First-principles data

Crystal & Space group & Case & Theory & Remark & Computed bandgap [eV] \\
\hline
Pt$_{2}$HfGe$_{2}$ & I4/mmm & - & HSE12s & - & 0.00 \\
AlTlP$_{2}$ & I-42d & - & HSE03 & - & 1.55 \\
MnNiO$_{2}$ & Cmmm & - & DFT (r2SCAN) & doubtful & 0.00 \\
Au$_{2}$MgSiO$_{4}$ & C2/m & - & LDA (VWN) & - & 0.20 \\
Lu$_{3}$N$_{2}$ & P-3m1 & lattice fixed to that of Sc$_{3}$N$_{2}$ & hybrid DFT (HSE06) & - & 0.00 \\
Mg$_{6}$PbO$_{8}$ & Fm-3m & - & DD-RSH-CAM & - & 5.52 \\
SrInN & P4/nmm & - & DFT (r2SCAN) & - & 0.00 \\
Y$_{3}$Sc$_{2}$Ga$_{2}$N$_{7}$ & R-3m & lattice fixed to that of Y$_{3}$Sc$_{2}$Al$_{2}$N$_{7}$ & DFT (r2SCAN) & - & 0.82 \\
ScTlSe$_{2}$ & P6$_{3}$/mmc & - & hybrid DFT (HSE06) & - & 1.18 \\
FePt$_{2}$Ni & Cmmm & - & optB88-vdW & - & 0.00 \\
ScZrN & P-6m2 & ε$_{biax}$ = -1.5% in the (11-20) plane & HSEsol & - & 0.00 \\
ordered Cd$_{0.125}$Zn$_{0.875}$Se$_{0.25}$Te$_{0.75}$ & Pmm2 & ε$_{biax}$ = -1.6% in the (010) plane & DFT (r2SCAN) & - & 1.42 \\
In$_{2}$TeS$_{4}$ & C2/m & ε$_{biax}$ = -2.25% in the (001) plane & DFT (LDA) & - & 0.74 \\
ordered Sn$_{0.5}$Ge$_{0.5}$Se$_{0.75}$Te$_{0.25}$ & Pm & ε_[010] = +3%, uniaxial & hybrid DFT (HSE06) & - & 0.98 \\
NiCuGa$_{2}$ & I-4m2 & - & hybrid DFT (HSE06) & - & 0.00 \\
BaMg2Se3 & Immm & - & DD-RSH-CAM & - & 2.92 \\